Simulation summary

## ZrO₂ (polar orthorhombic Pca2₁) doped with Ca on 3.12% of the cation sublattice and charge-balanced by vacancies on 1.56% of O sites, Zr₃₁CaO₆₃ SQS (one configuration), (111) film strained biaxially by +1%, collective polarization reversal, anions crossing the cation planes, Pbcm-mediated
DFT (LDA) results
remark: the same calculation in r2SCAN+rVV10 missed its lab check; real films switch at far lower fields
intrinsic coercive field from the path's steepest slope (forward): 18.0 MV/cm
intrinsic coercive field from the path's steepest slope (backward): 15.5 MV/cm

## gas-phase dissociation nPrNH2⁺ → NH2CH2CH2⁺ (rearranged) + CH3, parent molecule: propylamine
ωB97M-V//ωB97X-D3(BJ) results
remark: not checked against measurements
dissociation energy at 0 K: 0.34 eV

## glassy Ga₂O₃, Ga atom (bonded to 5 O; 3.45 Å from the defect) at an O vacancy holding two H (charge +2; as one H on metal and a hydroxyl; the missing O was bonded to 3 Ga; nearest metals Ga at 1.8 Å, Ga at 1.9 Å, Ga at 2.4 Å, Ga at 3.1 Å and Ga at 3.5 Å)
HSE06 on r2SCAN geometries results
remark: such values missed their lab check; a learned potential made the glass; the sign means little, as η is near 1
quadrupole coupling C_Q of ⁷¹Ga: -16.5 MHz

## isolated neutral Zr–Te atom pair, ΔE = E_pair − ΣE_atom, lowest electronic state identified
scalar-relativistic ωB97M-V results
remark: not checked against measurements
interaction energy (0.35 Å apart): 8219.4 eV
interaction energy (0.4 Å apart): 5636.4 eV
interaction energy (0.45 Å apart): 4029.0 eV
interaction energy (0.5 Å apart): 2991.9 eV
interaction energy (0.6 Å apart): 1731.9 eV
interaction energy (0.7 Å apart): 1019.6 eV

## antipolar orthorhombic (Pbca) HfO₂ doped with 3.12 cat.% Ba, charge-compensated by oxygen vacancies on 1.56% of the O sites, in-plane lattice fixed to the polar phase's (111) plane at +2% biaxial strain, most stable orientation of this phase, one Hf₃₁BaO₆₃ special quasirandom structure
DFT (LDA) results
remark: not checked against measurements
energy relative to the polar Pca21 film: -6.8 meV per formula unit

## interstitial O₂ in amorphous In-Zn-O (In:Zn = 1:5), at a site beside a void where it rests at charge 0 as a triplet O2 molecule, with O bonded to Zn at 2.35 Å, Zn at 2.46 Å, and O bonded to Zn at 2.43 Å, Fermi level at the conduction band minimum, against O2 gas
HISS results
remark: a learned potential made the glass; not checked against measurements, and a related check on crystals missed; without dispersion; one site in one model
formation energy (charge 0): 1.97 eV
formation energy (charge -1): 0.74 eV
formation energy (charge -2): -0.43 eV

## non-crystalline In–Ga–Zn oxide with [In]:[Ga]:[Zn] = 2:2:1, O atom (bonded to 2 In and 1 Ga at 1.83 to 2.24 Å), defect-free, melt-quenched sample 2
LAK on r2SCAN geometries results
remark: such values missed their lab check; a learned potential made the glass; the sign means little, as η is near 1
quadrupole coupling C_Q of ¹⁷O: 3.49 MHz

## electron-impact cracking of GeFBr₂ gas to GeBr₂⁺ + F + 2e⁻
B2GP-PLYP-D3(BJ)//ωB97X-D3(BJ) results
remark: not checked against measurements
thermochemical threshold energy at 0 K: 12.83 eV

## α-quartz SiO2 (P3221), F on O's site next to a vacancy of O, charge 0, spin 1/2, about C1 symmetry, nucleus: O with 2 Si at 1.61 Å, 3.47 Å from the atom with the most spin
r2SCAN on HSE06 geometries results
quadrupole coupling eQVzz/h of ¹⁷O: -5.33 MHz
net spin on the atom (in its Voronoi cell): 0.037 electrons

## amorphous HfO2 on amorphous SiO2 (model 2), mean line of the regular Hf atoms inside the amorphous HfO2 in a stack
HSE06 ΔSCF results
remark: one small model of the interface
difference of the Hf 4f binding energy from that of gaseous HfF4 (the solid's counted from the valence band maximum of amorphous HfO2, and the gas's from the vacuum level): -11.56 eV

## 2×1-reconstructed Si(001), otherwise H-terminated, reaction SiHCl* → Si* + HCl(g) (elimination from an adsorbed fragment; the group's Cl leaves with one of its own H atoms) bridging the two atoms of one dimer (Si and Si), 2.36 nm² simulation cell
RPBE//r2SCAN+rVV10 results
remark: not checked against measurements
reaction energy (to the separated products): 2.02 eV
reaction energy (to the adsorbed products, before desorption): 2.11 eV
desorption energy of the gaseous product: -0.09 eV

## MoCl₅ on hydroxyl-covered monoclinic HfO₂ (-111) with μ1-OH, bridging OH and H₂O densities of 2.3, 2.3 and 2.3 nm⁻², respectively, adsorbed without dissociation, 0.76/nm²
r2SCAN+rVV10 results
remark: partly dissociated, with a bond stretched by over 18%; a bond of the surface opens
net Bader charge on the adsorbate: -0.61 e
vacuum level shift on adsorption: 1.00 eV
magnitude of the adsorbate's Hirshfeld spin moment: 1.04 μB